First-principles data

Formula & Symmetry & System & Functional & Remark & ⁷⁵As NQCC [MHz] & ∫(ρ↑ − ρ↓) dV over the atom's Voronoi cell [electrons] \\
\hline
zinc-blende GaAs & F-43m & vacancy of As next to a vacancy of Ga, charge -1, spin 1/2, about Cs symmetry, nucleus: As with 4 Ga at 2.45 to 2.47 Å, 2.47 Å from the atom with the most spin & DD-PBE0 on HSE06 geometries & this charge is never the stable one & -17.9 & 0.054 \\